Calculations on indium on the hafnium site (In_Hf) in ferroelectric orthorhombic HfO2 (charge 0, spin 1/2, about C1 symmetry, nucleus: Hf with 7 O at 2.09 to 2.24 Å, 3.54 Å from the atom with the most spin) with DD-PBE0 on HSE06 geometries (remark: a lower, rearranged state exists; the electron may be partly the host's own) yield a net unpaired spin inside the atomic Voronoi polyhedron of -0.004 electrons. With DD-PBE0 on HSE06 geometries, we obtain for F on O's site next to F on O's site in HfZrO4 (Pc) (polar orthorhombic phase, Hf and Zr in alternate (001) planes, charge +1, spin 1/2, on the O site with 1 Hf and 2 Zr at a mean 2.11 Å and the O site with 2 Hf and 1 Zr at a mean 2.11 Å, about C1 symmetry, nucleus: Hf with 7 O at 2.06 to 2.32 Å, 3.27 Å from the atom with the most spin) (remark: this charge is never the stable one) a net unpaired spin inside the atomic Voronoi polyhedron of 0.062 electrons. With DD-PBE0 on HSE06 geometries, we obtain for sulfur on the oxygen site (S_O) in periclase (MgO) (charge +3, spin 1/2, about C1 symmetry, nucleus: S with 1 O at 1.69 Å and 6 Mg at 2.20 to 2.74 Å, part of the defect and with the most spin) (remark: this charge is never the stable one) a net unpaired spin inside the atomic Voronoi polyhedron of 0.390 electrons. Calculations on B on C's site next to vanadium (V, which isn't a vacancy) on Si's site in 4H-SiC (P63mc) (4H polytype, charge -1, spin 1/2, on the quasi-cubic site of C and the quasi-cubic site of Si, about Cs symmetry, nucleus: Si with 4 C at 1.85 to 1.89 Å, 3.1 Å from the atom with the most spin, mean of 2 alike) with r²SCAN on HSE06 geometries (remark: a mean over unlike nuclei or directions; sensitive to the k-mesh) yield a net unpaired spin inside the atomic Voronoi polyhedron of 0.010 electrons. Calculations on molybdenum on the aluminum site (Mo_Al) in wurtzite AlN (P6_3mc, hexagonal) (charge 0, spin 1/2, about Cs symmetry, nucleus: Mo with 5 N at 1.98 to 2.63 Å, part of the defect and with the most spin) with r²SCAN on HSE06 geometries (remark: the ground state is unsure) yield a net unpaired spin inside the atomic Voronoi polyhedron of 0.780 electrons. Calculations on Zn on Si's site next to interstitial Na in diamond cubic Si (Fd-3m) (charge 0, spin 1/2, about Cs symmetry, nucleus: Si with 4 Si at 2.35 to 2.36 Å, 6.05 Å from the atom with the most spin) with hybrid DFT (HSE06) (remark: probably depends on the cell's size) yield a net unpaired spin inside the atomic Voronoi polyhedron of 0.023 electrons, a s-projected spin magnetization within the atom's PAW sphere of 0.001 electrons, a site-projected net spin of p character (PAW sphere) of 0.010 electrons and a d-orbital spin population in the atom's PAW sphere of 0.001 electrons. With hybrid DFT (HSE06), we obtain for the gallium–arsenic complex (Ga_As–As_Ga) in zincblende GaAs (charge +1, spin 1/2, about Cs symmetry, nucleus: Ga with 3 As at 2.43 to 2.48 Å and 1 Ga at 2.49 Å, 2.49 Å from the atom with the most spin, mean of 2 alike) (remark: probably depends on the cell's size; sensitive to the k-mesh) a net unpaired spin inside the atomic Voronoi polyhedron of 0.124 electrons, a s-projected spin magnetization within the atom's PAW sphere of 0.015 electrons, a site-projected net spin of p character (PAW sphere) of 0.095 electrons and a d-orbital spin population in the atom's PAW sphere of 0.009 electrons. Calculations on yttrium on the zirconium site (Y_Zr) in monoclinic ZrO2 (P2_1/c, monoclinic) (charge +1, spin 1, about C1 symmetry, nucleus: Y with 7 O at 2.17 to 2.37 Å, part of the defect, 2.37 Å from the atom with the most spin) with PBEsol on HSE06 geometries (remark: a lower, rearranged state exists) yield a net unpaired spin inside the atomic Voronoi polyhedron of -0.005 electrons. Calculations on the zinc–carbon complex (Zn_Al–C_O) in alpha-Al2O3 (charge 0, spin 1/2, about C1 symmetry, nucleus: Al with 5 O at 1.80 to 2.03 Å and 1 C at 2.00 Å, 2.0 Å from the atom with the most spin) with hybrid DFT (HSE06) (remark: this charge is never the stable one) yield a net unpaired spin inside the atomic Voronoi polyhedron of 0.026 electrons, a s-projected spin magnetization within the atom's PAW sphere of 0.002 electrons, a site-projected net spin of p character (PAW sphere) of 0.009 electrons and a d-orbital spin population in the atom's PAW sphere of 0.008 electrons. With DD-PBE0 on HSE06 geometries, we obtain for platinum on the titanium site (Pt_Ti) in rutile TiO2 (P4_2/mnm, tetragonal) (charge -1, spin 1/2, about D2h symmetry, nucleus: Ti with 6 O at 1.91 to 2.01 Å, 2.95 Å from the atom with the most spin, mean of 2 alike) a net unpaired spin inside the atomic Voronoi polyhedron of 0.026 electrons. With hybrid DFT (HSE06), we obtain for silver on the silicon site (Ag_Si) in zincblende SiGe (F-43m, cubic) (an ordered alloy, charge +1, spin 1, about Cs symmetry, nucleus: Ge with 4 Si at 2.40 Å, 3.84 Å from the atom with the most spin, mean of 2 alike) a net unpaired spin inside the atomic Voronoi polyhedron of 0.034 electrons, a s-projected spin magnetization within the atom's PAW sphere of 0.002 electrons, a site-projected net spin of p character (PAW sphere) of 0.020 electrons and a d-orbital spin population in the atom's PAW sphere of 0.001 electrons. Calculations on the magnesium–magnesium complex (Mg_Ga–Mg_Ga) in zincblende GaP (F-43m, cubic) (charge -1, spin 1/2, about C2v symmetry, nucleus: Ga with 4 P at 2.35 to 2.37 Å, 5.97 Å from the atom with the most spin, mean of 2 alike) with r²SCAN on HSE06 geometries (remark: probably depends on the cell's size) yield a net unpaired spin inside the atomic Voronoi polyhedron of 0.009 electrons.